Calculations on Al2SbAs in P4/mmm, #123 (uniaxially strained by +2.4% along [110]) with TM (remark: doubtful) yield a strain energy of 4.706 meV atom⁻¹. With optB88-vdW, we obtain for InGa2P2As in I-4m2, #119 (biaxially strained by +1.2% in the (001) plane) a strain energy of 2.082 meV atom⁻¹ and an average in-plane normal stress (+ tensile, − compressive) of 1.189 GPa. Calculations on CsK2Sb (caesium potassium antimonide) in Fm-3m, #225 (biaxially strained by -3% in the (001) plane) with r2SCAN yield a strain energy of 6.298 meV atom⁻¹ and an average in-plane normal stress (+ tensile, − compressive) of -0.835 GPa. With GFN1-xTB (tight binding), we obtain for CV2 in P-3m1 (+3.6% shear strain between [0001] and [1-100]) a strain energy of 1.996 meV atom⁻¹ and a τ_shear of 1.763 GPa.